The (11-20) surface of BaAgZn2 [R3m] (6.7 Å film) was studied in PBEsol, where its work function equals 2.5 eV.
Within r2SCAN, the (100) surface of TiVAl2 [I4/mmm] (5.8 Å film) (remark: doubtful: the cells may be in different spin or electronic states, so their differences needn't come from the stated change) is found to have a near-Fermi-level density of states (DOS, window half-width ≈ 0.2 eV) of 0.551 states/eV per atom.